crystal & system & functional & remark & IP [eV] \\
\hline
BiScSeTe2 & isolated sheet & DFT-r2SCAN & doubtful & 6.30 \\
Bi2MnTe4 & isolated sheet & DFT-PBE & - & 4.65 \\
GeO2Sn & isolated sheet & DFT-PBE & - & 5.15 \\
Al4SSeTe2 & isolated sheet & DFT-PBE & doubtful & 5.14 \\
BiO4PS4Ta2 & isolated sheet & DFT-HSE06 & doubtful & 6.91 \\
MoO3 (molybdic anhydride) & isolated sheet, uniaxially strained in-plane by +0.5%, normal to a shortest lattice vector & HSE03 & - & 9.46 \\
HfSSe & isolated sheet & DFT-HSE06 & doubtful & 6.09 \\
Bi2SnTe4 & isolated sheet & DFT (LDA) & - & 5.38 \\